Computed values

We ran DFT (LDA) on Ru2FeAl (R-3m) and found that its mean density of states in a window of roughly ±0.4 eV centred on EF is 0.917 states/eV per atom and its maximum spin magnetic moment on a single atom is 2.543 Bohr magnetons.

When Ni3AgAl2 (P4/mmm) is calculated with DFT (LDA), the mean density of states in a window of roughly ±0.4 eV centred on EF is 0.456 states/eV per atom.

We ran DFT-r2SCAN on neutral In_Al (next to 6 In and 3 La) in LaInAl (P31m) (27-atom host supercell) and found that its mean density of states in a window of roughly ±0.4 eV centred on EF is 0.560 states/eV per atom.

We ran rev-vdW-DF2 on Ni4AlGe (Pmc21) and found that its mean density of states in a window of roughly ±0.4 eV centred on EF is 0.520 states/eV per atom.

When Zr_Nb (site 3 of 3) in 4H-NbSe2 (1 of 12 replaced) is calculated with BEEF-vdW, the mean density of states in a window of roughly ±0.4 eV centred on EF is 0.734 states/eV per atom.

When Zn_Al in LaScAl2 (P4/mmm) (doped with 25% zinc) is calculated with DFT-HSE06, the mean density of states in a window of roughly ±0.4 eV centred on EF is 0.455 states/eV per atom.

We ran DFT-PBEsol on Li_Ir in IrAl3 (P63/mmc) (doped with 25% lithium) and found that its mean density of states in a window of roughly ±0.4 eV centred on EF is 0.306 states/eV per atom.

We ran DFT-PBEsol on S substituting for B in MoB3 (R-3m) (1 in 24) and found that its mean density of states in a window of roughly ±0.4 eV centred on EF is 0.246 states/eV per atom.

We ran DFT-HSE06 on a neutral Sr vacancy (16-fold site) in Sr3PtPd8 (C2/m) (36-atom cell) and found that its mean density of states in a window of roughly ±0.4 eV centred on EF is 0.502 states/eV per atom.

When a neutral Ti-on-Pt antisite (13-fold site) in TiPt2CuAl2 (P2/m) (36-atom cell) is calculated with DFT-PBEsol, the mean density of states in a window of roughly ±0.4 eV centred on EF is 0.520 states/eV per atom.

When neutral Co_Mo in MoCo5PtAl (Amm2) (32-atom host supercell) is calculated with DFT-HSE06, the mean density of states in a window of roughly ±0.4 eV centred on EF is 0.364 states/eV per atom, the near-EF spin polarization is -5.67 %, the net spin magnetic moment per cell is 35.87 Bohr magnetons and the maximum spin magnetic moment on a single atom is 2.162 Bohr magnetons.

When Ta2NbWSi8 (P2/m) is calculated with DFT-HSE06, the mean density of states in a window of roughly ±0.4 eV centred on EF is 0.211 states/eV per atom.